Task: estimate the HSE06 hybrid DFT result for substitutional aluminum on the zirconium site in NASICON-type BaZr4(PO4)6 (6c (0, 0, 0.15)) (remark: further charges may be stable).
Answer: transition level above valence band (0/-1) 0.88 eV and transition level below conduction band (0/-1) 5.55 eV

Task: estimate the r2SCAN meta-GGA result for Si on Zn's site next to a vacancy of O in wurtzite ZnO [P63mc] (remark: Si_Zn–v_O(+4) may not be converged).
Answer: transition level above valence band (+4/+2) 0.44 eV

Q: What does HSE06 hybrid DFT give for Cu(OH)F [P21/c]?
A: The calculated layer band gap is 4.35 eV.

Task: estimate the r2SCAN meta-GGA result for the (001) surface of IrSn4 [Ccce] (ending in 2 Sn over Ir).
Answer: surface energy 0.96 J/m2

Q: What does r2SCAN meta-GGA give for a neutral Cr vacancy in Sc2CrFe3 [P63/mmc] (Cr-rich)?
A: The formation energy is 1.68 eV.

Task: estimate the r2SCAN with HSE06 band edges result for interstitial O in In2Ti2O7 [C2/m] (remark: further charges may be stable).
Answer: emission width at 300 K (hole capture at charge -2) 0.67 eV

Q: What does r2SCAN meta-GGA give for the (101) SmCuP2 surface [I4/mmm, No. 139] (top layer P, then Cu)?
A: The work function is 4.03 eV.

Q: What does r2SCAN meta-GGA give for the (100) surface of Ni2Pt [C2/m] (ending in half a plane of Ni over NiPt)?
A: The tensile surface stress averaged over directions is 1.9 N/m.

Task: estimate the r2SCAN meta-GGA result for the (60-1) β-AgVO3 surface [Cm, No. 8] (top layer O, then O, 2 O, AgV2 (out of AgV3), Ag (out of Ag2V) and O and, on the other side, top layer O, then 3 O, AgV (out of Ag2V), V (out of AgV3), Ag and 2 O).
Answer: mean surface energy 0.45 J/m² and mean tensile surface stress averaged over directions 0.5 N/m

Q: What does HSE06 hybrid DFT give for the oxygen–boron complex (O_{C}–B_{C}) in cubic diamond (C)?
A: The binding energy (positive if they attract) (B_C(-1) + O_C(+2) → B_C–O_C(+1)) is 3.79 eV, the binding energy (positive if they attract) (B_C(-1) + O_C(+1) → B_C–O_C(0)) is 2.84 eV, the binding energy (positive if they attract) (B_C(-1) + O_C(0) → B_C–O_C(-1)) is 1.41 eV and the binding energy (positive if they attract) (B_C(-1) + O_C(-1) → B_C–O_C(-2)) is 0.54 eV.

Q: What does r2SCAN meta-GGA give for the (110) weberite-type Ag2Te2O7 surface (top layer O, then O and 2 O and, on the other side, top layer O, then 2 O)?
A: The mean surface energy is 0.82 J/m² and the mean tensile surface stress averaged over directions is 2.0 N/m.

Q: What does r2SCAN meta-GGA give for the (100) Sr2CuFeO3S surface [P4/nmm, No. 129] (top layer Sr2CuFeO3S, then Sr2CuFeO3S)?
A: The moment within spheres of topmost atoms (Fe) is 3.54 μB.

Q: What does r2SCAN meta-GGA give for the (110) Hf4CN3 surface [Pm-3m, No. 221] (top layer half a layer of Hf2N2, then Hf2CN)?
A: The outer atoms move out from slab middle (Hf) is -0.21 Å and the outer atoms move out from slab middle (N) is -0.12 Å.

Q: What does r2SCAN meta-GGA give for Ba2Cu2FeF12 [P-1, No. 2]?
A: The formation energy is -2.88 eV/atom.

Q: What does r2SCAN meta-GGA give for the (011) facet of W3O7(PO4) [P212121, No. 19] (top layer WO (out of WO2), then O (out of WO2) and OP)?
A: The surface energy is 1.80 J/m2.

Q: What does HSE06 on a learned potential's paths give for strontium vacancy diffusion in Sr3IrO6 [R-3, No. 148] (ion charge: 2, path: the easiest)?
A: The migration barrier is 1.16 eV.